monoclinic K$_3$PuF$_6$ (space group #14); r2SCAN; volume per atom 19.4 Å³ per atom